First-principles data

rhombohedral RbLiHfTeO₆ (space group No. 146), (21̄1̄3) facet
functional: r²SCAN+rVV10
remark: may be polar
surface energy γ: 1.27 J/m^2